Q: What does RPBE//rev-vdW-DF2 give for AlH(CH3)2* on acac-precovered NiAl(110) (mixed Al–Ni termination, 2.4 acac ligands/nm²) (1.64 nm² cell, acac: acetylacetonate) (remark: the same calculation in rev-vdW-DF2 missed its lab check on clean surfaces; an adsorbed state may be short-lived)?
A: The adsorption energy (negative if bound) is -0.34 eV.

Q: What does RPBE//rev-vdW-DF2 give for W((CH3)3CN)2(N(CH3)2)2 adsorbed on Si-terminated tetragonal WSi2(112) (remark: the same calculation in rev-vdW-DF2 missed its lab check)?
A: The adsorption energy (negative if bound) is -0.03 eV.

Task: estimate the optB88-vdW//rev-vdW-DF2 result for SiCl4 adsorbed on Ni-terminated δ-Ni2Si(100) (axes b < a < c) precovered with 2.9 PF3 per nm² (supercell area of 1.05 nm²) (remark: the same calculation in rev-vdW-DF2 missed its lab check on clean surfaces).
Answer: adsorption energy (negative if bound) -0.90 eV and change in adsorption energy from the clean surface (positive if weaker) 0.09 eV

Q: What does ωB97M-V//r2SCAN+rVV10 give for AsH3 adsorbed on hydroxylated bixbyite In2O3(111), with 3.4 bridging OH per nm² (coverage 0.56 per nm², intact) (remark: not checked against measurements)?
A: The adsorption energy (negative if bound) is -0.53 eV.